trigonal GaEuTeO₆ [#149] by r²SCAN shifted to the HSE06 gap -> refractive index at 589 nm (across c) 1.93, refractive index at 589 nm (along c) 1.94
MgHg4S5 [P3m1] by r²SCAN+rVV10 shifted to the HSE06 gap -> refractive index at 589 nm (across c) 2.65, refractive index at 589 nm (along c) 2.71
BaZnMoF7 [P21/c] by r²SCAN+U shifted to the HSE06 gap -> refractive index at 589 nm (at 38° from a) 1.61, refractive index at 589 nm (along b) 1.62, refractive index at 589 nm (at 41° from c) 1.63
Tl2MgO4 [Imma] by r²SCAN shifted to the HSE06 gap -> refractive index at 589 nm (along a) 2.39, refractive index at 589 nm (along b) 2.62, refractive index at 589 nm (along c) 2.57
trigonal CrSrRbCl₆ [#163] by r²SCAN+U+rVV10 shifted to the HSE06 gap -> refractive index at 589 nm (across c) 1.71, refractive index at 589 nm (along c) 1.69
monoclinic NpSrK₂Cl₈ [#10] by r²SCAN+rVV10 shifted to the HSE06 gap -> refractive index at 589 nm (at 26° from a) 1.80, refractive index at 589 nm (at 28° from c) 1.84, refractive index at 589 nm (along b) 1.86
tetragonal ZnCu₂Sr₂O₂S₂ [#139] by r²SCAN shifted to the HSE06 gap -> refractive index at 589 nm (across c) 2.49, refractive index at 589 nm (along c) 2.47
EuAl2Si2O8 [P-3] by r²SCAN shifted to the HSE06 gap -> refractive index at 589 nm (across c) 1.57, refractive index at 589 nm (along c) 1.58
triclinic Nb₆Li₅O₁₈ [#1] by r²SCAN shifted to the HSE06 gap -> refractive index at 589 nm (at 31° from a) 2.25, refractive index at 589 nm (at 36° from c) 2.31, refractive index at 589 nm (nearly perpendicular to the ac plane) 2.40
monoclinic Li₂C₂O₄ [#14] by r²SCAN shifted to the HSE06 gap -> refractive index at 589 nm (at 18° from a) 1.51, refractive index at 589 nm (along b) 1.56, refractive index at 589 nm (at 33° from c) 1.83
triclinic C₁₅H₁₂N₂O₄S [#2] by r²SCAN+rVV10 shifted to the HSE06 gap -> refractive index at 589 nm (at 36° from a) 1.60, refractive index at 589 nm (at 29° from c) 2.07, refractive index at 589 nm (at 28° from b) 3.21
tetragonal AgSrSeF [#129] by r²SCAN shifted to the HSE06 gap -> refractive index at 589 nm (across c) 2.61, refractive index at 589 nm (along c) 2.43
Y5O4(TeO3)2Br3 [C2/m] by r²SCAN shifted to the HSE06 gap -> refractive index at 589 nm (at 18° from c) 2.01, refractive index at 589 nm (along b) 2.07, refractive index at 589 nm (at 17° from a) 2.11
triclinic Cd₂(BO₃)(OH)·H₂O [#1] by r²SCAN shifted to the HSE06 gap -> refractive index at 589 nm (at 36° from c) 1.68, refractive index at 589 nm (at 55° from a) 1.75, refractive index at 589 nm (at 21° from b) 1.75
C10H11NO8Zn [P21] by r²SCAN+rVV10 shifted to the HSE06 gap -> refractive index at 589 nm (along b) 1.75, refractive index at 589 nm (at 37° from a) 1.77, refractive index at 589 nm (at 42° from c) 1.92
tetragonal Sr₄SbTe₂Br [#139] by r²SCAN+rVV10 shifted to the HSE06 gap -> refractive index at 589 nm (across c) 2.77, refractive index at 589 nm (along c) 2.76
trigonal PtCdF₆ [#163] by r²SCAN shifted to the HSE06 gap -> refractive index at 589 nm (across c) 1.70, refractive index at 589 nm (along c) 1.72
monoclinic PuS₂Cl₂ [#12] by r²SCAN+rVV10 shifted to the HSE06 gap -> refractive index at 589 nm (at 7° from b) 1.09, refractive index at 589 nm (at 49° from c) 2.41, refractive index at 589 nm (at 25° from a) 2.45
orthorhombic C₉H₁₁ClCuN₆ [#31] by r²SCAN+rVV10 shifted to the HSE06 gap -> refractive index at 589 nm (along a) 1.72, refractive index at 589 nm (along b) 1.81, refractive index at 589 nm (along c) 1.62
monoclinic RhCo₂Sr₃O₉ [#5] by r²SCAN+U shifted to the HSE06 gap -> refractive index at 589 nm (along b) 2.64, refractive index at 589 nm (at 41° from a) 2.95, refractive index at 589 nm (at 40° from c) 3.29
triclinic Ti₃Sc₄O₁₂ [#2] by r²SCAN shifted to the HSE06 gap -> refractive index at 589 nm (at 37° from b) 2.21, refractive index at 589 nm (at 24° from c) 2.27, refractive index at 589 nm (at 29° from a) 2.29
β-BiF₃ by r²SCAN shifted to the HSE06 gap -> refractive index at 589 nm (along a) 1.89, refractive index at 589 nm (along b) 1.87, refractive index at 589 nm (along c) 1.83; vs expt.: BiF3 (cubic, Fm-3m): refractive index = 1.74 (at 589 nm)
hexagonal MoWSe₄ [#187] by r²SCAN shifted to the HSE06 gap + spin-orbit coupling -> refractive index at 589 nm (across c) 4.69, refractive index at 589 nm (along c) 3.34
monoclinic CaTi₃O₁₃P₃ [#11] by r²SCAN+U shifted to the HSE06 gap -> refractive index at 589 nm (at 24° from c) 1.75, refractive index at 589 nm (along b) 1.79, refractive index at 589 nm (at 33° from a) 1.80
triclinic C₁₇H₁₄N₂O₄ [#2] by r²SCAN+rVV10 shifted to the HSE06 gap -> refractive index at 589 nm (at 41° from b) 1.53, refractive index at 589 nm (at 19° from a) 1.97, refractive index at 589 nm (at 34° from c) 2.41
rhombohedral EuRb₄Br₆ [#167] by r²SCAN+rVV10 shifted to the HSE06 gap -> refractive index at 589 nm (across c) 1.65, refractive index at 589 nm (along c) 1.66
triclinic Co₁₀Sr₁₂O₂₇ [#1] by r²SCAN+U shifted to the HSE06 gap -> refractive index at 589 nm (at 7° from a) 2.05, refractive index at 589 nm (at 35° from b) 2.12, refractive index at 589 nm (nearly perpendicular to the ab plane) 2.35
monoclinic C₆H₄BO₂Cl [#15] by r²SCAN+rVV10 shifted to the HSE06 gap -> refractive index at 589 nm (nearly perpendicular to the ab plane) 1.53, refractive index at 589 nm (at 6° from a) 1.86, refractive index at 589 nm (along b) 2.00
orthorhombic LaCsTeBr₂ [#63] by r²SCAN shifted to the HSE06 gap + spin-orbit coupling -> refractive index at 589 nm (along a) 2.23, refractive index at 589 nm (along b) 2.03, refractive index at 589 nm (along c) 2.26
orthorhombic Hf₂LiN₃ [#63] by r²SCAN shifted to the HSE06 gap -> refractive index at 589 nm (along a) 2.62, refractive index at 589 nm (along b) 2.47, refractive index at 589 nm (along c) 2.81
rhombohedral NpY₃Tl₄Se₈ [#166] by r²SCAN+rVV10 shifted to the HSE06 gap -> refractive index at 589 nm (across c) 3.09, refractive index at 589 nm (along c) 2.97
orthorhombic TeSeO₄ [#59] by r²SCAN+rVV10 shifted to the HSE06 gap -> refractive index at 589 nm (along a) 2.32, refractive index at 589 nm (along b) 2.25, refractive index at 589 nm (along c) 1.95